DFT results

β-NaFeO2-type MgSiN2, neutral missing Si atom (V(Si)), supercell size: 32 atoms by r2SCAN → net spin moment of the cell 4 μB, largest spin moment on one atom 0.585 μB
In5SiGa2Te2Se6 (P3m1), close pair by PBE+D3(BJ) (remark: doubtful) → net spin moment of the cell 0.216 μB, largest spin moment on one atom 0.035 μB
TiZrBa2O6 (Fm-3m, no. 225), substitutional N impurity at the O site (N(O)), 1 out of 24 by vdW-DF2 → net spin moment of the cell 1 μB, largest spin moment on one atom 0.731 μB
Zn2Ni3O8 (P6_3mc, no. 186), substitutional P impurity at the O site (P(O)) (next to 3 Ni), 1 out of 16 by LAK (remark: doubtful: the moment doesn't fit the electron count, so bands are partly filled on this k-mesh) → net spin moment of the cell 6.209 μB, largest spin moment on one atom 0.890 μB
CuLa3GeSe7 (P6_3, no. 173), neutral Cu-on-Se antisite (Cu(Se)) (site 1 of 3), supercell size: 24 atoms by r2SCANh → net spin moment of the cell 1 μB, largest spin moment on one atom 0.093 μB
GeBiSb3Te7 (P3m1), neutral Sb vacancy (site 2 of 3), 36-atom cell by r2SCAN+rVV10 (remark: doubtful: the moment doesn't fit the electron count, so bands are partly filled on this k-mesh) → net spin moment of the cell 0.511 μB, largest spin moment on one atom 0.031 μB
SrI2 (Pnma, no. 62), substitutional S impurity at the I site (S(I)) (3-fold site), 1 out of 16 by LDA → net spin moment of the cell 1 μB, largest spin moment on one atom 0.784 μB
Ge3Si3N8 (P-6, no. 174), substitutional O impurity at the N site (O(N)) (next to 3 Ge), 1 out of 16 by PBEsol (remark: doubtful) → net spin moment of the cell 0.333 μB, largest spin moment on one atom 0.025 μB
4H-SnS2, substitutional As impurity at the S site (As(S)) (site 1 of 2), 1 out of 16 by PBE+D3(BJ) (remark: doubtful) → net spin moment of the cell 0.380 μB, largest spin moment on one atom 0.093 μB
BiBa2SbO4Cl2 (Amm2, no. 38), neutral missing Cl atom (V(Cl)) (4-fold site), supercell size: 30 atoms by r2SCAN → net spin moment of the cell 1.001 μB, largest spin moment on one atom 0.045 μB
In2Ga2Se3Te (P3m1), Bi substituting for Te, 1 in 4 by PBE+D3(BJ) (remark: doubtful) → net spin moment of the cell 0.334 μB, largest spin moment on one atom 0.083 μB
ZrHf3O8 (Amm2, no. 38), neutral missing Hf atom (V(Hf)) (site 1 of 2), supercell size: 24 atoms by PBEsol → net spin moment of the cell 4 μB, largest spin moment on one atom 0.611 μB